Simulation summary

## zircon (ZrSiO4), Si monovacancy next to an interstitial H atom
DFT-r2SCAN results
remark: the host may rearrange around v_Si–H_i(+1); the host may rearrange around v_Si–H_i(0)
ε(+/0) − E_v: 1.13 eV

## GaLaSrO4 [I4mm], Ga-site Fe
r2SCAN with HSE06 band edges results
remark: further charges may be stable
ε(2+/+) − E_v: 1.57 eV
E_c − ε(2+/+): 3.21 eV
ε(+/0) − E_v: 1.98 eV
E_c − ε(+/0): 2.81 eV
ε(0/-) − E_v: 3.88 eV
E_c − ε(0/-): 0.91 eV

## scheelite-type ZrGeO4, Ge-site Sb
r2SCAN with HSE06 band edges results
remark: further charges may be stable
ε(+/-) − E_v: 4.17 eV
E_c − ε(+/-): 1.61 eV

## alpha-AlAsO4, interstitial H atom
DD-RSH-CAM results
ε(+/-) − E_v: 6.51 eV
E_c − ε(+/-): 2.77 eV